Simulation summary

DFT-PBEsol gives Ga2Al4PAs5 (P3m1) (+3.6% shear strain between [0001] and [1-100]) a mean NN distance of 2.426 angstrom, a distance from phosphorus to the closest atom in its first coordination shell of 2.381 angstrom and a longest P–X distance (X = first-shell neighbor) of 2.415 angstrom.
r2SCAN0 predicts that HgMnS2 (Cm) has a net spin moment of 0.00 μ_B/atom.
GFN1-xTB (tight binding) predicts that Sn6O (#162) has a bulk modulus B of 186 GPa.
PBE+U predicts that Ba2RuCrO6 (I4/mmm) has an E_form of -2.46 eV/atom.